crystal; system; functional; remark; ⁶⁷Zn quadrupole coupling C_Q (eQV_zz/h) [MHz]
a-InGaZnO₄ (low density, 5.24 g/cc); "Zn atom (bonded to 4 O; 3.06 Å from the defect) at an O vacancy (charge +2; the missing O was bonded to 1 In, 1 Ga and 1 Zn; nearest metals In at 2.2 Å, Zn at 2.2 Å, Ga at 2.8 Å, Zn at 3.1 Å and In at 3.5 Å)"; HSE06 on r2SCAN geometries; "such values missed their lab check; a learned potential made the glass; includes a lasting rearrangement of the glass; the sign means little, as η is near 1"; -24.7